First-principles data

| crystal | symmetry | theory | result |
|---|---|---|---|
| trigonal Sn7Ge3PbSi | P3m1, #156 | PET-MAD-S 1.6 (machine-learned potential) | shear modulus (Hill average) 22.41 GPa; Young's modulus (Hill average) 57.91 GPa; elastic constant C11 80.29 GPa; elastic constant C12 32.03 GPa; elastic constant C13 27.04 GPa; elastic constant C33 84.95 GPa |
| orthorhombic Cd4SnTe5 | Immm, #71 | PET-OMAD-S (machine-learned potential) | shear modulus (Hill average) 22.76 GPa; Young's modulus (Hill average) 59.21 GPa; Poisson's ratio (Hill average) 0.301; longitudinal speed of sound in a polycrystal 3.318 km/s; transverse speed of sound in a polycrystal 1.771 km/s; elastic Debye temperature 194.9 K |
| tetragonal ZrRuAg2 | P4/mmm, #123 | PET-OMat-S (machine-learned potential) | shear modulus (Hill average) 60.71 GPa; Young's modulus (Hill average) 159.8 GPa; elastic constant C11 212.5 GPa; elastic constant C12 152.2 GPa; elastic constant C13 101.2 GPa; elastic constant C33 187.9 GPa |
| ScHf3Ti2 | Amm2 | PET-OMAD-S (machine-learned potential) | shear modulus (Hill average) 41.06 GPa; Young's modulus (Hill average) 106.4 GPa; highest zone-centre vibration of the computed cell 225.7 cm⁻¹; energy of mixing from ScTi5 and ScHf5 in the P-62m structure 30.73 meV/atom; Poisson's ratio (Hill average) 0.296; longitudinal speed of sound in a polycrystal 3.909 km/s |
| rhombohedral Mg2Cd2ZnTe5 | R3m, #160 | PET-OMat-S (machine-learned potential) | shear modulus (Hill average) 13.02 GPa; Young's modulus (Hill average) 34.79 GPa; elastic constant C11 55.63 GPa; elastic constant C12 26.65 GPa; elastic constant C13 22.77 GPa; elastic constant C33 62.46 GPa |
| trigonal MgYIr2Ga2 | P-3m1, #164 | MACE-MPA-0 (machine-learned potential) | shear modulus (Hill average) 38.66 GPa; Young's modulus (Hill average) 102.3 GPa; elastic constant C11 190.4 GPa; elastic constant C12 106.2 GPa; elastic constant C13 58.96 GPa; elastic constant C33 103.3 GPa |
| monoclinic MgRuPb2O6 | C2/m, #12 | MACE-MPA-0 (machine-learned potential) | shear modulus (Hill average) 46.42 GPa; Young's modulus (Hill average) 122.6 GPa; Poisson's ratio (Hill average) 0.320; longitudinal speed of sound in a polycrystal 4.611 km/s; transverse speed of sound in a polycrystal 2.373 km/s; elastic Debye temperature 338.1 K |
| tetragonal CaTaIr | P4/nmm, #129 | PET-OMat-S (machine-learned potential) | shear modulus (Hill average) 29.12 GPa; Young's modulus (Hill average) 78.15 GPa; elastic constant C11 160.8 GPa; elastic constant C12 83.15 GPa; elastic constant C13 55.57 GPa; elastic constant C33 85.98 GPa |
| trigonal Zr3Nb2TiN6 | P3m1, #156 | MACE-MPA-0 (machine-learned potential) | shear modulus (Hill average) 162.9 GPa; Young's modulus (Hill average) 409.6 GPa; elastic constant C11 511.7 GPa; elastic constant C12 145.7 GPa; elastic constant C13 170.4 GPa; elastic constant C33 533.6 GPa |
| Ru6Zn2SiGe3 | I4mm | MACE-MPA-0 (machine-learned potential) | shear modulus (Hill average) 86.28 GPa; Young's modulus (Hill average) 226.7 GPa; highest zone-centre vibration of the computed cell 271.5 cm⁻¹; Poisson's ratio (Hill average) 0.314; longitudinal speed of sound in a polycrystal 5.641 km/s; transverse speed of sound in a polycrystal 2.939 km/s |
| Cd4SSe2Te | P2/m | PET-MAD-S 1.6 (machine-learned potential) | shear modulus (Hill average) 28.78 GPa; Young's modulus (Hill average) 74.87 GPa; Poisson's ratio (Hill average) 0.301; longitudinal speed of sound in a polycrystal 3.869 km/s; transverse speed of sound in a polycrystal 2.064 km/s; elastic Debye temperature 239.4 K |
| orthorhombic RuPdCuGa | Pmmm, #47 | PET-OMAD-S (machine-learned potential) | shear modulus (Hill average) 67.94 GPa; Young's modulus (Hill average) 182.0 GPa; Poisson's ratio (Hill average) 0.339; longitudinal speed of sound in a polycrystal 5.096 km/s; transverse speed of sound in a polycrystal 2.513 km/s; elastic Debye temperature 355.9 K |